Calculated properties

RPBE//r²SCAN+rVV10 gives the reaction O-Sn(tBu)(NMe2)2* + H2O → O-Sn(tBu)(NMe2)(OH)* + HNMe2 (co-reactant's ligand exchange; following O-H* + Sn(tBu)(NMe2)3 → O-Sn(tBu)(NMe2)2* + HNMe2; the grafted Sn is bonded to one O of the surface) on hydroxylated α-cristobalite SiO2(101) (single silanols, 4.9 OH/nm²) (periodic cell with a 1.63 nm² cross section) (remark: r2SCAN+rVV10 missed its lab check on barriers) an activation barrier (from the adsorbed state) of 0.38 eV, a transition-state energy (relative to the separated reactants) of 0.10 eV, a reverse barrier (from the adsorbed products) of 0.31 eV and an overall barrier (largest rise from any state to a later one, desorption included) of 0.38 eV.
PBEsol gives a S adatom on Pd(100) (remark: the same calculation in r2SCAN+rVV10 missed its lab check on barriers) a hopping diffusion barrier in the easiest direction of 1.389 eV.
HSE06 gives a Co-on-Al substitution in ordered AlSb0.75As0.25 in P-43m (ordered compound, μi set to the pure elements) (remark: not converged with the cell's size; a hybrid suits this metal reservoir poorly; not checked against measurements) a formation energy with Fermi level at valence band top (charge 0) of 1.50 eV.
r²SCAN ΔSCF on r²SCAN+rVV10 geometries predicts that a Cl atom (in Cl4Ta; bonded to Ta; one of 2 alike) of the adsorbed product of the step O-H* + TaCl5 → O-TaCl4* + HCl on amorphous HfO2 surface with OH at an areal density of 6.7 nm⁻² (surface concentration Γ = 0.84 nm⁻²) (remark: not checked against measurements; one small patch, and a learned potential made the glass; the product may have lower forms) has a core-level Cl 2p3/2 binding-energy shift (relative to Cl bonded to Ta in gaseous TaCl5, a mean over 5 such atoms) of -2.51 eV, an initial-state part of the Cl 2p3/2 shift (relative to Cl bonded to Ta in gaseous TaCl5, a mean over 5 such atoms) of -1.64 eV and a final-state (screening) part of the Cl 2p3/2 shift (relative to Cl bonded to Ta in gaseous TaCl5, a mean over 5 such atoms) of -0.87 eV.
LAK ΔSCF on r²SCAN geometries predicts that a Ga atom (neighbours O at 1.89, 1.94, 1.94 and 1.97 Å; H at 1.65 Å; nearest metal Ga at 2.79 Å; 1.65 Å from the defect) at interstitial H (charge -1; as H on metal; nearest metals Ga at 1.7 Å, Ga at 1.8 Å, Ga at 2.6 Å, Ga at 2.9 Å and Ga at 3.2 Å) in am-Ga2O3 (remark: not checked against measurements; a learned potential made the glass; usually not the lowest form at this charge; without the cell's charged background, about 0.2 eV higher per unit of positive charge) has a core-level Ga 2p binding-energy shift (relative to its element's mean in the defect-free film) of -0.35 eV.
CCSD(T) with measured sublimation enthalpies and rev-vdW-DF2's formation energy of the solid predicts that the reaction Ni(CH2CHCH2)2(g) + 4 SiH3N(CH3)2(g) → NiSi2(s) + 2 SiH3CH2CHCH2(g) + 4 HN(CH3)2(g) + H2(g) has a reaction enthalpy at 298 K of -1.28 eV.
rev-vdW-DF2//r²SCAN+rVV10 predicts that the reaction HBr(g) → Br(surface) + 1/2 H2(g) on Si0.5Ge0.5(100) p(2×2) buckled-dimer surface with 9.8 Br atoms nm⁻² adsorbed on the initially clean surface (lateral cell area of 1.23 nm²) (remark: r2SCAN+rVV10 missed its lab check on metals; a rebuilt layer, which a real surface needn't reach; one random arrangement of the alloy) has a mean reaction energy (from zero up to this coverage) of -1.18 eV.
r²SCAN predicts that layered hexagonal (held flat) AlN with Be on 8.33% of the cation sites and Ti on 8.33% of the cation sites (stress-free, one quasi-random Al40Be4Ti4N48 cell) (remark: not checked against measurements) has an energy relative to the wurtzite phase of 168.9 meV per formula unit.
PBEsol gives an isolated Co adatom on Ru(0001) whose top layer contains Sb at a fraction of 1/4 (remark: the same calculation in r2SCAN+rVV10 missed its lab check on metal adatoms; the added element's arrangement is assumed) an adsorption energy from the free atom (negative if bound) of -4.295 eV.
r²SCAN predicts that a Zn atom (bonded to 3 O; to 4 O without the defect; 2.68 Å from the defect) at an O vacancy (charge 0; the missing O was bonded to 1 In, 1 Ga and 2 Zn; nearest metals Ga at 1.6 Å, In at 1.6 Å, Zn at 2.7 Å, Zn at 2.9 Å and Ga at 3.1 Å) in a-InGaZnO (In:Ga:Zn = 1:1:2) (remark: not checked against measurements; a learned potential made the glass; with the core hole its sign may differ) has an initial-state Zn 1s binding-energy shift (relative to its element's mean in the defect-free film) of 0.60 eV and an initial-state Zn 1s binding-energy shift (relative to the same atom without the defect) of 0.62 eV.
RPBE//rev-vdW-DF2 gives CH2OH coadsorbed with acac on Rh(111) (acac preadsorbed at 1.9 nm⁻²) (1.57 nm² cell, acac: acetylacetonate) (remark: the same calculation in rev-vdW-DF2 missed its lab check on clean surfaces; the clean surface's cell may differ in width) a change in adsorption energy from the clean surface (positive if weaker) of 0.17 eV.
HSE06 predicts that H_i at the Si3N4/GaN interface for both polarities of GaN (2.5 Å from interface 2 toward the GaN bulk, N-polar GaN(000-1) in contact with Si3N4, +1 charge state bonded to 1 N, -1 charge state bonded to 2 Ga) (remark: one site in one model) has a net spin moment (charge state -1) of 0.00 μB, a length of the H atom's shortest bond, to Ga (charge state -1) of 1.641 Å and an intrinsic atomic orbital (IAO) charge of the H atom (charge state -1) of -0.21 e.